First-principles data

r2SCAN0 predicts that BiMg<sub>16</sub>Si<sub>7</sub>O<sub>31</sub>F [R3m] has a net spin moment of 0.00 Bohr magnetons per atom.
r²SCAN gives CoIrSi [Pnma] a net spin moment of 0.46 Bohr magnetons per atom.
PBEsol gives KSr2Si2PN6 [P21/c] a net spin moment of 0.00 Bohr magnetons per atom.
r2SCAN+rVV10 predicts that AgHgCdTe<sub>3</sub> [P-1] has a net spin moment of 0.00 Bohr magnetons per atom.
r²SCAN predicts that MnFe3Al2 [Cmmm] has a net spin moment of 1.71 Bohr magnetons per atom.
r²SCAN predicts that Sr<sub>3</sub>(BO<sub>3</sub>)<sub>2</sub> [R-3c] has a net spin moment of 0.00 Bohr magnetons per atom.
r²SCAN gives Ti<sub>6</sub>NiPd [P4mm] a net spin moment of 0.00 Bohr magnetons per atom.
r²SCAN predicts that ZrNiB<sub>2</sub> [Cmcm] has a net spin moment of 0.00 Bohr magnetons per atom.
r²SCAN predicts that Zr<sub>3</sub>V<sub>2</sub>MnGe<sub>3</sub> [Pmmn] has a net spin moment of 0.00 Bohr magnetons per atom.
r²SCAN predicts that Y<sub>6</sub>ZrTe<sub>8</sub> [P-1] (remark: the magnetic order is undecided) has a net spin moment of 0.05 Bohr magnetons per atom.
r²SCAN gives La<sub>4</sub>Rh<sub>3</sub> [I-43d] a net spin moment of 0.00 Bohr magnetons per atom.
r2SCAN+rVV10 gives Y<sub>5</sub>Te<sub>4</sub>Se<sub>4</sub> [P2/m] a net spin moment of 0.00 Bohr magnetons per atom.
r²SCAN gives V36Au12C25 [C2/m] a net spin moment of 0.00 Bohr magnetons per atom.
HSE06 predicts that Mg<sub>3</sub>ZnO<sub>4</sub> [I4/mmm] has a net spin moment of 0.00 Bohr magnetons per atom.
PBEsol gives ReOs<sub>3</sub> [P6<sub>3</sub>/mmc] a net spin moment of 0.00 Bohr magnetons per atom.
r²SCAN predicts that Ag<sub>3</sub>Nb<sub>4</sub>O<sub>12</sub> [P-1] has a net spin moment of 0.00 Bohr magnetons per atom.